Simulation summary

crystal & symmetry & case & method & remark & result \\
\hline
3R-LaCuO$_2$ & - & - & GGA-PBEsol & - & mean electronic dielectric constant ε$_∞$ 4.965; mean long-wavelength refractive index 2.228; optical birefringence (extraordinary minus ordinary) -0.115 \\
Mg$_3$HgS$_2$Se$_2$ & Pmm2 & - & GGA-PBEsol & - & mean electronic dielectric constant ε$_∞$ 5.556; mean long-wavelength refractive index 2.357 \\
IrLiSe2 & R-3m & on the lattice of LiIrS2 & GGA-PBEsol & doubtful & mean electronic dielectric constant ε$_∞$ 16.13; mean long-wavelength refractive index 4.017 \\
Ba$_3$Ta$_2$O$_8$ & R$\bar{3}$m & - & EV93 & - & mean electronic dielectric constant ε$_∞$ 3.511; mean long-wavelength refractive index 1.874; optical birefringence (extraordinary minus ordinary) 0.037 \\
BeZnCd$_2$S$_4$ & P$\bar{4}$2m & - & r²SCAN & - & mean electronic dielectric constant ε$_∞$ 5.410; mean long-wavelength refractive index 2.326; optical birefringence (extraordinary minus ordinary) 0.041 \\
Na2La2SeS3 & Cm & - & r2SCAN+D3(BJ)-ATM & - & mean electronic dielectric constant ε$_∞$ 4.896; mean long-wavelength refractive index 2.213 \\
NaLa$_2$C$_3$O$_9$F & P$\bar{6}$m2 & - & EV93 & - & mean electronic dielectric constant ε$_∞$ 3.070; mean long-wavelength refractive index 1.752; optical birefringence (extraordinary minus ordinary) -0.202 \\
Cd2SnSiN4 & I-4 & - & r²SCAN & doubtful & mean electronic dielectric constant ε$_∞$ 6.304; mean long-wavelength refractive index 2.511 \\